Computed values

single adatom of Mo on Cu(100) with one quarter of its top-layer sites taken by Ni / RPBE (remark: the same calculation in r2SCAN+rVV10 missed its lab check on metal adatoms; functionals disagree on its spin; the added element's arrangement is assumed) / adsorption energy relative to the free atom (negative = bound) -2.556 eV
single Co adatom on Ni(1 ML, pseudomorphic)/Ru(0001) / PBEsol (remark: the same calculation in r2SCAN+rVV10 missed its lab check on metal adatoms; it's partly embedded in the top layer; the added element's arrangement is assumed) / adsorption energy relative to the free atom (negative = bound) -4.540 eV
Cu adatom on pseudomorphic 2 ML Nb/Ta(110) / r²SCAN+rVV10 (remark: this method missed its lab check on metal adatoms; the added element's arrangement is assumed) / adsorption energy relative to the free atom (negative = bound) -3.759 eV
single adatom of Mo on Co(0001) with one quarter of its top-layer sites taken by Ni / r²SCAN+rVV10 (remark: this method missed its lab check on metal adatoms; functionals disagree on its spin; the added element's arrangement is assumed) / adsorption energy relative to the free atom (negative = bound) -3.157 eV
Ru adatom on pseudomorphic 2 ML Mo/W(110) / PBEsol (remark: the same calculation in r2SCAN+rVV10 missed its lab check on metal adatoms; the added element's arrangement is assumed) / adsorption energy relative to the free atom (negative = bound) -7.136 eV
a single Ru adatom on Mo(110) with Cu in a quarter of its top layer / RPBE (remark: the same calculation in r2SCAN+rVV10 missed its lab check on metal adatoms; the added element's arrangement is assumed) / adsorption energy relative to the free atom (negative = bound) -5.597 eV